With r²SCAN, we obtain for Fe4Ta2O9 (space group #5) a density of 7.30 g/cm³, an energy above competing phases of 86 meV/atom and a cohesive energy of 6.14 eV/atom.
Calculations on Ta2Se (space group #129) with r2SCAN+rVV10 yield a density of 12.94 g/cm³, a cohesive energy of 7.00 eV/atom and a states at Fermi level of 0.621 per eV per atom.